| Crystal | Case | Functional | Remark | Result |
|---|---|---|---|---|
| gaseous WOF2 | - | PBE0-D3(BJ) | - | energy of the triplet relative to the singlet 10.1 kJ/mol |
| gaseous YI | - | ωB97M(2)//PBE0-D3(BJ) | - | E(S = 1) − E(S = 0) 56.3 kJ/mol |
| gaseous [V(NH2)4]2 | - | ωB97M(2)//PBE0-D3(BJ) | a ground state's spin is unsure | E(S = 1) − E(S = 0) 0.9 kJ/mol |
| gaseous RuO2 | - | r²SCAN-D4//PBE0-D3(BJ) | - | E(S = 1) − E(S = 0) 14.4 kJ/mol |
| gaseous HfMe2 | - | ωB97M-V//PBE0-D3(BJ) | - | E(S = 1) − E(S = 0) 49.7 kJ/mol |
| gaseous Rh(C2H4)Cp | - | r²SCAN-D4//ωB97X-D3(BJ) | - | spin-splitting energy E(S = 1) − E(S = 0) 26.0 kJ/mol |
| gaseous WO2 | - | PBE0-D3(BJ) | - | E(S = 1) − E(S = 0) 12.4 kJ/mol |
| gaseous RhH(acac)(NH2) | acac: acetylacetonate | PW6B95-D3(BJ)//ωB97X-D3(BJ) | - | spin-splitting energy E(S = 1) − E(S = 0) 29.7 kJ/mol |
| gaseous CoCp(CO)(SMe2) | - | PBE0-D3(BJ) | a ground state's spin is unsure | E(S = 1) − E(S = 0) 14.4 kJ/mol |
| gaseous TaF3 | - | ωB97M-V//PBE0-D3(BJ) | - | E(S = 1) − E(S = 0) 56.2 kJ/mol |
| gaseous RuO2(OSi(OH)3)2 | - | PW6B95-D3(BJ)//ωB97X-D3(BJ) | - | spin-splitting energy E(S = 1) − E(S = 0) 19.5 kJ/mol |
| gaseous IrO(C2H4)Cp | - | r²SCAN-D4//ωB97X-D3(BJ) | - | spin-splitting energy E(S = 1) − E(S = 0) -0.9 kJ/mol |
| gaseous LaCl | - | r²SCAN-D4//PBE0-D3(BJ) | a ground state's spin is unsure | E(S = 1) − E(S = 0) -2.8 kJ/mol |
| gaseous [V(iPr)4]2 | - | r²SCAN-D4//PBE0-D3(BJ) | a ground state's spin is unsure | E(S = 1) − E(S = 0) 0.0 kJ/mol |
| gaseous YCl | - | ωB97M(2)//PBE0-D3(BJ) | - | E(S = 1) − E(S = 0) 70.3 kJ/mol |
| gaseous Zr(NMe2)2 | - | ωB97M-V//PBE0-D3(BJ) | spin-contaminated; a ground state's spin is unsure | E(S = 1) − E(S = 0) 14.1 kJ/mol |